First-principles data

* CH3N(CH3)CH2CH2NCH2 on the Co/Si-terminated (110) surface of CoSi2: detailed balance with unit sticking on r2SCAN+rVV10//rev-vdW-DF2 (remark: the same calculation in rev-vdW-DF2 missed its lab check on binding energies) log10(k_des/s⁻¹) at 200 °C -10.2, log10(k_des/s⁻¹) at 300 °C -4.9, log10(k_des/s⁻¹) at 400 °C -1.2
* adsorbed NiI2 on Al-terminated NiAl(100): detailed balance with unit sticking on rev-vdW-DF2 (remark: this method missed its lab check on binding energies) log10(k_des/s⁻¹) at 200 °C -40.4, log10(k_des/s⁻¹) at 300 °C -30.3, log10(k_des/s⁻¹) at 400 °C -23.3
* ScCl3 on (010)-oriented ScSi with a mixed Sc/Si terminating layer (crystal axes chosen so that c < a < b): detailed balance with unit sticking on r2SCAN+rVV10//rev-vdW-DF2 (remark: the same calculation in rev-vdW-DF2 missed its lab check on binding energies) log10(k_des/s⁻¹) at 200 °C -26.6, log10(k_des/s⁻¹) at 300 °C -18.9, log10(k_des/s⁻¹) at 400 °C -13.6
* CH3C(CH2)CH3 adsorbed on Al/Cu-terminated η2-CuAl(001) (axes b < c < a): detailed balance with unit sticking on r2SCAN+rVV10//rev-vdW-DF2 (remark: the same calculation in rev-vdW-DF2 missed its lab check on binding energies) log10(k_des/s⁻¹) at 200 °C 6.3, log10(k_des/s⁻¹) at 300 °C 8.3, log10(k_des/s⁻¹) at 400 °C 9.6
* Hdmap adsorbed on Al/Cu-terminated θ-CuAl2(101), Hdmap: 1-dimethylamino-2-propanol: detailed balance with unit sticking on rev-vdW-DF2 (remark: this method missed its lab check on binding energies) log10(k_des/s⁻¹) at 200 °C 3.8, log10(k_des/s⁻¹) at 300 °C 6.3, log10(k_des/s⁻¹) at 400 °C 8.0
* SiBr3N(CH3)2 adsorbed on tetragonal MoSi2(110) with mixed Mo/Si termination: detailed balance with unit sticking on r2SCAN+rVV10//rev-vdW-DF2 (remark: the same calculation in rev-vdW-DF2 missed its lab check on binding energies; an adsorbate has partly split) log10(k_des/s⁻¹) at 200 °C -4.5, log10(k_des/s⁻¹) at 300 °C -0.8, log10(k_des/s⁻¹) at 400 °C 1.9
* adsorbed CO on Al-terminated Ni2Al3(10-11): detailed balance with unit sticking on r2SCAN+rVV10//rev-vdW-DF2 (remark: the same calculation in rev-vdW-DF2 missed its lab check on binding energies) log10(k_des/s⁻¹) at 200 °C -0.2, log10(k_des/s⁻¹) at 300 °C 2.7, log10(k_des/s⁻¹) at 400 °C 4.8
* c-C(CH2CH3)CH2CH2CH2CH/Rh(100): detailed balance with unit sticking on r2SCAN+rVV10//rev-vdW-DF2 (remark: the same calculation in rev-vdW-DF2 missed its lab check on binding energies) log10(k_des/s⁻¹) at 200 °C -4.0, log10(k_des/s⁻¹) at 300 °C -0.2, log10(k_des/s⁻¹) at 400 °C 2.5
* adsorbed PF3 on Si-terminated Mo5Si3(110): detailed balance with unit sticking on RPBE//rev-vdW-DF2 (remark: the same calculation in rev-vdW-DF2 missed its lab check on binding energies) log10(k_des/s⁻¹) at 200 °C 11.0, log10(k_des/s⁻¹) at 300 °C 12.0, log10(k_des/s⁻¹) at 400 °C 12.6
* Al(CH3CH(CH2)CH3)2F on D023-ZrAl3(110), Al-terminated: detailed balance with unit sticking on r2SCAN+rVV10//rev-vdW-DF2 (remark: the same calculation in rev-vdW-DF2 missed its lab check on binding energies; some starts fell apart, so it may be short-lived) log10(k_des/s⁻¹) at 200 °C -1.6, log10(k_des/s⁻¹) at 300 °C 1.9, log10(k_des/s⁻¹) at 400 °C 4.4
* SiH3CH3 adsorbed on Si/Ti-terminated C54-TiSi2(131) (axes a < b < c): detailed balance with unit sticking on r2SCAN+rVV10//rev-vdW-DF2 (remark: the same calculation in rev-vdW-DF2 missed its lab check on binding energies) log10(k_des/s⁻¹) at 200 °C 3.5, log10(k_des/s⁻¹) at 300 °C 5.7, log10(k_des/s⁻¹) at 400 °C 7.3
* TiF3 adsorbed on Si/Ti-terminated Ti5Si3(0001): detailed balance with unit sticking on RPBE//rev-vdW-DF2 (remark: the same calculation in rev-vdW-DF2 missed its lab check on binding energies; the program warned about an electronic state) log10(k_des/s⁻¹) at 200 °C -7.1, log10(k_des/s⁻¹) at 300 °C -2.7, log10(k_des/s⁻¹) at 400 °C 0.3